* rosiaite-type lead metaantimonate(11$\bar{2}$0) slab, slab thickness = 10.8 Å: WC ionization potential 7.03 eV